Computed values

crystal & case & theory & remark & ⁷¹Ga quadrupolar coupling constant C_Q [MHz] & quadrupolar asymmetry \\
\hline
amorphous InGaZnO$_4$ (a-InGaZnO$_4$) & Ga atom (bonded to 5 O at 1.89 to 2.04 Å), defect-free, quenched sample 2 & r²SCAN & such values missed their lab check; a learned potential made the glass & -10.0 & 0.76 \\